First-principles data

Compound, Space group, Theory, Computed band gap Eg [eV]
ordered LiTa0.5Nb0.5O3, #146, r2SCAN, 4.03